Simulation summary

According to r²SCAN, CsZn4As3 (space group P4/mmm) has an electron mass (in the ab plane) of 0.15 m_e and an electron mass (along c) of 28 m_e.

At the r²SCAN level, tetragonal Ag2ZnO4 (space group I41/a) shows an electron mass (in the ab plane) of 2.2 m_e and an electron mass (along c) of 1.7 m_e.

According to r²SCAN, monoclinic AgBi2F8 (space group C2/m) has an electron mass (at 3° from the normal to the bc plane) of 22 m_e.

At the r²SCAN level, hexagonal La3CoInS7 (space group P63) shows an electron mass (along c) of 5.3 m_e.

At the r²SCAN+rVV10 level, triclinic PdCl5 (space group P-1) shows an electron mass (at 6° from [1−10]) of 1.6 m_e, an electron mass (at 17° from c) of 3.1 m_e and an electron mass (at 33° from [111]) of 4.8 m_e.

According to r²SCAN+rVV10, monoclinic Cs2AcBiSe4 (space group P2/m) has an electron mass (along b) of 0.17 m_e, an electron mass (at 9° from [101]) of 0.60 m_e and an electron mass (at 2° from [10−1]) of 2.0 m_e.

According to r²SCAN, tetragonal SrAcNpN4 (space group I4mm) has an electron mass (in the ab plane) of 44 m_e.

At the r²SCAN+rVV10 level, hexagonal W3MoTe8 (space group P-6m2) shows an electron mass (in the ab plane) of 0.54 m_e and an electron mass (along c) of 1.3 m_e.

At the r²SCAN+rVV10 level, orthorhombic CsYHgSe3 (space group Cmcm) shows an electron mass (along c) of 0.24 m_e, an electron mass (along a) of 0.25 m_e and an electron mass (along b) of 0.49 m_e.

At the r²SCAN+rVV10 level, monoclinic Rb2CaPaSe4 (space group P2/m) shows an electron mass (along b) of 2.9 m_e, an electron mass (at 17° from the normal to the bc plane) of 13 m_e and an electron mass (at 17° from c) of 38 m_e.

At the r²SCAN level, triclinic AgCu2MgO2(SeO4)2 (space group P1) shows an electron mass (at 13° from [110]) of 1.3 m_e, an electron mass (at 20° from a) of 4.7 m_e and an electron mass (at 6° from the normal to the ab plane) of 20 m_e.

According to r²SCAN+U, AgMoF6 (space group P-1) has an electron mass (at 5° from b) of 5.4 m_e, an electron mass (at 24° from [1−11]) of 12 m_e and an electron mass (at 10° from the normal to the bc plane) of 26 m_e.

According to r²SCAN, orthorhombic CaMgS2 (space group Cmcm) has an electron mass (along c) of 0.36 m_e, an electron mass (along a) of 0.81 m_e and an electron mass (along b) of 1.1 m_e.

According to r²SCAN+U+rVV10, trigonal Mg2VBr6 (space group P-31m) has an electron mass (in the ab plane) of 6.6 m_e and an electron mass (along c) of 4.2 m_e.

At the r²SCAN+rVV10 level, monoclinic C4H14Cl2N2OV (space group C2/c) shows an electron mass (along c) of 8.5 m_e.

According to r²SCAN+rVV10, monoclinic C12H10N2S2 (space group P21) has an electron mass (along b) of 5.8 m_e, an electron mass (at 10° from a) of 22 m_e and an electron mass (at 10° from the normal to the ab plane) of 41 m_e.

At the r²SCAN+rVV10 level, orthorhombic Sr2BiGaS5 (space group Cmc21) shows an electron mass (along a) of 0.17 m_e, an electron mass (along c) of 0.51 m_e and an electron mass (along b) of 0.98 m_e.

At the r²SCAN+rVV10 level, orthorhombic selenium tetrafluoride (space group P212121) shows an electron mass (along c) of 1.8 m_e, an electron mass (along b) of 3.9 m_e and an electron mass (along a) of 5.9 m_e.

According to r²SCAN, monoclinic Rb2Li2ThO4 (space group C2/m) has an electron mass (at 12° from c) of 0.45 m_e, an electron mass (along b) of 0.51 m_e and an electron mass (at 12° from the normal to the bc plane) of 0.56 m_e.

According to r²SCAN, triclinic YNb2O5N (space group P1) has an electron mass (at 2° from the normal to the bc plane) of 3.7 m_e, an electron mass (along b) of 5.4 m_e and an electron mass (at 2° from c) of 47 m_e.

At the r²SCAN+rVV10 level, Cs2MgBr3Cl (space group Immm) shows an electron mass (along b) of 0.36 m_e, an electron mass (along a) of 0.39 m_e and an electron mass (along c) of 0.43 m_e.

According to r²SCAN+U, tetragonal Fr2KNiF6 (space group I4/mmm) has an electron mass (in the ab plane) of 4.5 m_e.

According to r²SCAN+rVV10, monoclinic C18H20N2O6S2 (space group C2) has an electron mass (along c) of 2.7 m_e and an electron mass (normal to the bc plane) of 37 m_e.

According to r²SCAN, orthorhombic yttrium fluoride has an electron mass (along c) of 1.9 m_e, an electron mass (along b) of 2.6 m_e and an electron mass (along a) of 22 m_e.